Relaxed structures from a DFT study of the aqueous cleavage of the In-O bond of In(OH)F(H2O)-OIn(OH)2(H2O) (a cluster model of In2O3) by HF with H3O⁺; 3 further explicit waters, its parts already together

They can include metastable forms and fragments. Learned potentials proposed many of the starting structures.

An intermediate (2 F, 17 H, 2 In and 10 O atoms, charge +1, singlet), relaxed in B3LYP-D4 in a continuum of water:
31
pbc="F F F"
O -0.987 1.075 -2.451
In -1.418 -0.614 -1.007
O 0.471 -1.6 -1.701
O -1.421 -2.086 0.718
O -0.492 0.709 0.374
In 1.588 1.293 0.339
O 1.609 0.722 2.572
O 0.797 3.291 1.148
F 3.447 2.16 0.517
F 1.277 1.966 -1.64
O 0.96 -1.867 1.923
O -2.677 -1.682 -2.239
O -3.348 0.434 -0.318
O 2.21 -0.694 -0.092
H -0.089 1.467 -2.226
H 0.684 -1.37 -2.62
H -0.94 0.786 -3.377
H -0.543 -2.083 1.201
H 0.981 1.233 3.111
H 1.298 4.07 0.853
H -1.574 -3.002 0.435
H 1.316 -0.221 2.624
H 1.544 -1.595 1.156
H -0.775 0.512 1.28
H -4.125 -0.147 -0.262
H 1.367 -2.654 2.316
H -2.171 -2.387 -2.672
H -3.275 0.862 0.552
H -0.126 3.462 0.894
H 3.156 -0.773 -0.286
H 1.256 -1.265 -1.124

The products' complex (2 F, 17 H, 2 In and 10 O atoms, charge +1, singlet), relaxed in B3LYP-D4 in a continuum of water:
31
pbc="F F F"
O 2.9 -0.031 3.184
In -1.529 -0.724 -1.091
O 0.597 -0.969 -1.846
O -0.749 -1.67 0.812
O -0.98 1.179 -0.406
In 2.318 0.907 1.168
O 0.184 1.12 1.931
O 1.513 1.859 -0.722
F 2.629 2.764 2.012
F 4.26 0.775 0.468
O -2.221 0.303 -3.033
O -3.559 -0.375 -0.053
O -2.255 -2.458 -1.928
O 1.734 -1.012 0.495
H 3.332 0.591 3.795
H 1.185 -1.019 -1.021
H 2.14 -0.388 3.675
H -1.131 -1.27 1.61
H 0.067 1.96 2.404
H 1.9 1.469 -1.523
H 0.246 -1.462 0.84
H -0.407 1.172 1.113
H -2.324 -0.303 -3.786
H -1.665 1.843 -0.575
H -2.112 -3.193 -1.313
H -1.621 1.003 -3.341
H -3.802 0.561 0.05
H -4.309 -0.793 -0.51
H 0.524 1.643 -0.753
H 2.418 -1.676 0.666
H 0.718 -1.806 -2.321

The reactants' complex (2 F, 17 H, 2 In and 10 O atoms, charge +1, singlet), relaxed in B3LYP-D4 in a continuum of water:
31
pbc="F F F"
O 0.746 -1.884 1.301
In -0.309 -1.474 -0.488
O 1.358 -1.271 -1.762
O -1.694 -1.508 -2.313
O -0.476 0.68 -0.447
In 1.047 1.841 0.466
O -0.532 2.47 1.955
O 1.659 0.352 1.979
F 2.435 3.177 1.151
F -2.486 0.996 1.308
O -0.679 -3.719 -0.709
O -2.293 -1.44 0.624
O 0.465 3.501 -0.989
O 2.389 0.964 -1.076
H 0.454 4.394 -0.604
H 1.963 -2.024 -1.679
H -0.781 3.406 1.894
H -1.453 -0.845 -2.981
H -1.377 1.931 1.777
H 2.622 0.282 2.076
H 1.304 -0.609 1.742
H 3.304 0.847 -0.775
H 0.054 -4.261 -0.37
H -1.313 0.899 0.022
H -0.828 -4.016 -1.623
H -2.438 -0.502 0.986
H -2.296 -2.036 1.391
H -2.624 -1.327 -2.092
H -0.416 3.372 -1.38
H 0.15 -2.224 1.985
H 2.045 0.029 -1.368
